{"formula": "a free-standing (101) film of 6 cation layers cut from tetragonal (P42/nmc) ZrO2", "case": "indexed on a 3.6 × 3.6 × 5.2 Å cell, with 2 H2O taken up on each face, doped with 1 Al for Zr and 1 interstitial H per 45 Å² cell, dopants in the middle layers", "xc": "r2SCAN+rVV10", "remark": "not checked against measurements; the doped film is only metastable; sensitive to the arrangement of H", "abs. change in face-to-face E_vac offset (doped vs. undoped) [eV]": 0.11}